Al(N(CH3)2)2Cp adsorbed on Ni2Al3(10-11) with Al termination was studied in detailed balance with unit sticking on r2SCAN+rVV10//rev-vdW-DF2 (remark: the same calculation in rev-vdW-DF2 missed its lab check on binding energies; an adsorbate's ring lies on the surface, and has nearly left its metal), where its log10 k_des (s⁻¹) at 200 °C equals -14.8, its log10 k_des (s⁻¹) at 300 °C equals -8.4 and its log10 k_des (s⁻¹) at 400 °C equals -3.8.